Formula  Space group  Method  Volume [Å³/atom]
HfTiO4  P-4m2, no. 115  DFT (r2SCAN)  10.5